FeI2 (ferrous iodide) [P-3m1, No. 164], neutral Fe monovacancy, calculated in a cell of 27 atoms
functional: DFT-LDA
DOS within ~0.4 eV of EF: 1.013 states/eV per atom
near-EF spin polarization: -80.04 %
total magnetization of the cell: 33.97 μB
largest atomic spin magnetic moment: 3.515 μB

Cd2AsPSe6, neutral Se on the Cd site (site 2 of 2) in a sheet, 30-atom supercell, referenced to the pure elements
functional: DFT-LDA
ΔEf: 2.64 eV

AsP [C2, No. 5], sheet, 3 layers thick
functional: PBE+D3
ionization potential: 4.28 eV

Al2SbP [R3m, No. 160]
functional: PBE+D2
calculated direct gap Eg,dir: 0.463 eV

zinc-blende SiGe, (110)-oriented surface, H-terminated 5.9 Å slab
functional: DFT-LDA
ionization potential: 4.79 eV

In5P3Bi2 [I-4m2, No. 119], (100)-oriented surface, d_slab = 6.6 Å
functional: MACE-MPA-0 (machine-learned potential)
γ_surf: 0.37 J/m2

HfZrS4 [P-3m1, No. 164], with +1.5% equibiaxial strain applied parallel to (0001)
functional: PBE+D3(BJ)
cell parameter a: 3.670 Å
cell length c: 11.40 Å

InGaAl2O6 [Cm, No. 8], Hg on the Al site (6-fold site), 1 of 6 replaced
functional: r2SCAN+D4
total magnetization of the cell: 1 μB
largest atomic spin magnetic moment: 0.193 μB

KNa3Te2 [P-4m2, No. 115]
functional: SCAN
ΔHf: -1.07 eV per atom

RuCuAl4 [R-3m, No. 166], neutral Ru on the Cu site, 24-atom supercell, referenced to the pure elements
functional: GGA-PBEsol
ΔEf: -0.15 eV

Ru4GeSi3 [R3], As substituting for Ge, 1 in 4
functional: r2SCAN meta-GGA
energy of substitution: 0.54 eV

Ge2SiN4 [P21/m, No. 11], O on the N site (site 3 of 4), 1 of 16 replaced
functional: PBEsol+D3(BJ)
calculated largest energy gap near the Fermi level: 1.740 eV
calculated E_gap (HOMO-LUMO): 0.000 eV

ThCr2Si2-type BaPd2As2 [I4/mmm], (100) surface, 9.0 Å film
functional: GGA-PBE
average nearest-neighbor distance: 2.668 Å
separation of the film's two opposite outermost atomic planes: 7.105 Å
smallest interatomic separation: 2.519 Å

HfZrSiGeO8 [I-4, No. 82]
functional: GGA-PBE
volume per atom: 10.3 Å^3/atom

WMo [Cmmm]
functional: PW91
DOS within ~0.2 eV of EF: 0.551 states/eV per atom
average Fermi velocity: 7.595 10⁵ m/s

GaB5N5As [P1, No. 1]
functional: r2SCAN+D3(BJ)
volume per atom: 12.3 Å^3/atom

TiTaNbC3 [P3m1, No. 156], (11-20)-oriented surface, d_slab = 9.3 Å
functional: PET-MAD-S 1.6 (machine-learned potential)
γ_surf: 3.68 J/m2

Au2PbP2 [Cmcm], Cd substituting for Au (2-fold site), 1 in 12
functional: r2SCAN meta-GGA
energy of substitution: 0.54 eV

3C-SiC [F-43m], (110) surface, 20.1 Å film, hydrogen-capped
functional: HSE06@PBE
calculated band gap Eg: 2.47 eV
measured: bulk SiC (3C, F-43m): band gap = 2.36 eV (300 K)

Cd2SSe [P-4m2, No. 115], neutral S on the Se site, 32-atom supercell, referenced to the pure elements
functional: PET-OMat-S+D3(BJ) (machine-learned potential)
ΔEf: -0.27 eV

TiSnSi2O8 [P3m1]
functional: GGA-PBEsol
volume per atom: 21.4 Å^3/atom

chalcopyrite zinc silicon diarsenide [I-42d, No. 122]
functional: r2SCAN meta-GGA
bulk modulus: 77 GPa

NiCu2, (010) film, approximately 7 Å thick, with Au on the outermost Cu sites
functional: GGA-PBE
remark: doubtful
DOS within ~0.2 eV of EF: 0.828 states/eV per atom

perovskite MgCNi3, neutral Mg monovacancy, 35-atom supercell, referenced to the pure elements
functional: PET-OMat-S (machine-learned potential)
ΔEf: 2.10 eV

TaSnS2 [P63/mmc, No. 194], (11-20)-oriented surface, d_slab = 8.2 Å
functional: r2SCAN+rVV10
workfunction: 4.17 eV

W3S3TeSe2 [Cm, No. 8], sheet, 2 layers thick
functional: HSE06@PBE
calculated direct gap Eg,dir: 1.161 eV

ZrSSe [R3m, No. 160]
functional: PET-MAD-S 1.6 (machine-learned potential)
remark: doubtful: it includes the strain energy of another functional's geometry
ΔHf: -1.51 eV per atom

Zr2CN [P-3m1, No. 164], Cl on the C site (site 2 of 2), 1 of 9 replaced
functional: MACE-MPA-0 (machine-learned potential)
energy of substitution: 0.31 eV

Ti2Pt2AlAs [Pmn21, No. 31], (100)-oriented surface, d_slab = 3.9 Å
functional: GGA-PBEsol
γ_surf: 1.74 J/m2

Na2Be2O3 [P21/c], (001) surface, 12.3 Å film
functional: GGA-PBEsol
ionization potential: 4.68 eV

WMo2CrN4 [P3m1, No. 156]
functional: GGA-PBE
remark: doubtful
cell parameter a: 2.818 Å
cell length c: 11.22 Å

In2AlN2As [Pm, No. 6]
functional: GGA-PBEsol
DOS within ~0.4 eV of EF: 0.117 states/eV per atom